Calculated properties

compound  functional  VBO (film relative to the substrate) [eV]  CBO (film relative to the substrate) [eV]
cubic BaSnO3(110)/orthorhombic BaZnF4(010) interface  r2SCAN+rVV10 with HSE06 band edges  2.21  -2.37
trigonal SiO2(10-10)/rhombohedral AgScO2(0001) interface  r2SCAN+rVV10 with HSE06 band edges  -2.92  1.43
monoclinic GeS2(001)/tetragonal Bi2O2Se(112) interface  r2SCAN+rVV10 with HSE06 band edges  -1.73  0.783
cubic NaCl(100)/cubic CdTe(110) interface  r2SCAN+rVV10 with HSE06 band edges  -2.16  3.23
Fm-3m RbCl(100) on Imm2 SrSi6N8(100)  r2SCAN+rVV10 with HSE06 band edges  -2.16  -0.307
orthorhombic MgGeN2(010)/zinc-blende BN(110) interface  r2SCAN+rVV10 with HSE06 band edges  -0.336  -1.96
cubic LiCl(100)/rhombohedral CuAlO2(01-12) interface  r2SCAN+rVV10 with HSE06 band edges  -2.19  2.21
Cmcm InPO4(001) on P63/mmc WSe2(0001)  r2SCAN+rVV10 with HSE06 band edges  -0.774  2.34